| Compound | Symmetry | System | Functional | Defect formation energy [eV] |
|---|---|---|---|---|
| AuCu₅Ga₂ | I4/mmm, #139 | neutral Au on the Cu site (Au_Cu) (next to 2 Au, 6 Cu and 4 Ga), 32-atom cell, from the pure elements | r²SCAN | 0.21 |